Computed values

r2SCAN+rVV10 predicts that HfTa4As5 (R3m) has a ρ_calc of 12.00 g/cm^3, a ΔE vs. competing phases of 92 meV atom⁻¹, a crystal binding energy relative to isolated atoms of 6.18 eV per atom and a density of states at the Fermi energy of 0.30 per eV per atom.
phonons alone in r2SCAN, at 300 K predicts that Ti2AlC (P63/mmc) has a r2SCAN electron mean free path at 300 K, including any spin-orbit correction of 11.0 nm and a phonon-limited electrical resistivity at 300 K (r2SCAN, including any spin-orbit correction) of 16.83 μΩ-cm.
r2SCAN+rVV10 predicts that Zn2AsI (Pna21) (temperature: 300) has a largest principal value of the r2SCAN BTE lattice thermal conductivity tensor at 300 K of 0.86 W m⁻¹ K⁻¹, a κL (avg., isotopically pure, 300 K, r2SCAN-BTE) of 0.85 W m⁻¹ K⁻¹, a relative weight of four-phonon processes in the scattering of heat-conducting phonons at 300 K (r2SCAN Boltzmann transport) of 15.0 %, a phonon mean free path at 50% cumulative lattice thermal conductivity at 300 K (BTE, r2SCAN) of 18.9 nm, a phononic thermal conductivity κph parallel to the crystallographic a axis at 300 K from the BTE at the r2SCAN level of 0.86 W m⁻¹ K⁻¹ and a b-axis lattice thermal conductivity at 300 K from the Boltzmann transport equation with r2SCAN of 0.82 W m⁻¹ K⁻¹.
r2SCAN's bands fitted to HSE06's (with spin-orbit coupling) gives KBaSb (F-43m) (temperature: 900, bands: hse06, carriers: holes, doping: 19) an E_CBM − E_VBM of the bands used (HSE06+SOC) of 1.65 eV.